- Sc2ZnGa (P4/mmm): PET-OMAD-S (machine-learned potential) lowest ω_opt(Γ) (< 0 if imaginary) 60.13 cm-1
- Na2CuNbS4 (I-42m): PBEsol lowest ω_opt(Γ) (< 0 if imaginary) 63.86 cm-1, one-third of the trace of the high-frequency dielectric tensor 6.494, static refractive index n(0) averaged over directions 2.548
- LuBiV2O8 (I-4): PET-OMat-S (machine-learned potential) lowest ω_opt(Γ) (< 0 if imaginary) 86.59 cm-1
- D019 Fe3Ga, +0.8% uniaxial deformation along [0001]: HSE06 (remark: doubtful) lowest ω_opt(Γ) (< 0 if imaginary) 83.35 cm-1
- SrMgS2O8 (R-3), (0001) biaxial strain, ε = +3%: r2SCAN lowest ω_opt(Γ) (< 0 if imaginary) 82.73 cm-1
- Pb3Sn2Se4Te (R3m): r2SCAN lowest ω_opt(Γ) (< 0 if imaginary) -27.71 cm-1
- CdS (R3m), +0.75% biaxial strain in the (0001) plane: PBEsol lowest ω_opt(Γ) (< 0 if imaginary) 30.03 cm-1
- Sc2HfIr2 (P-3m1), +2.25% uniaxial deformation along [11-20]: PBEsol lowest ω_opt(Γ) (< 0 if imaginary) 116.2 cm-1
- Y3PSe2 (P-3m1): PBEsol lowest ω_opt(Γ) (< 0 if imaginary) 102.0 cm-1, ρph(300 K) in the ab plane 22.59 μΩ-cm, c-axis ρe-ph at room temperature 21.04 μΩ-cm, electron-phonon interaction constant lambda 0.429, electronic mean free path at room temperature 6.493 nm
- Fr2CdTe2 (Ibam): PBEsol lowest ω_opt(Γ) (< 0 if imaginary) 30.59 cm-1, one-third of the trace of the high-frequency dielectric tensor 5.149, static refractive index n(0) averaged over directions 2.269
- SrRh3Ga2 (P6/mmm): PBEsol lowest ω_opt(Γ) (< 0 if imaginary) 56.50 cm-1
- Sr3PbS4 (P4/mmm): r2SCAN lowest ω_opt(Γ) (< 0 if imaginary) 14.74 cm-1, one-third of the trace of the high-frequency dielectric tensor 6.011, static refractive index n(0) averaged over directions 2.452